Computed values

Crystal; Symmetry; Case; Method; Remark; d(Ru–Al) of the most stretched bond at biaxial strain ε = 0% [Å]; d(Ru–Al) of the most stretched bond at biaxial strain ε = 0.8% [Å]; d(Ru–Al) of the most stretched bond at biaxial strain ε = 2% [Å]; d(Ru–Al) of the most stretched bond at biaxial strain ε = 4% [Å]; d(Ru–Al) of the most stretched bond at biaxial strain ε = 6% [Å]
RuAl; Pm-3m, cubic; stretched equally in all directions within (110), thickness unconstrained; r2SCAN; run without spin, though a magnetic state lies lower at the highest stress; 2.582; 2.602; 2.633; 2.685; 2.736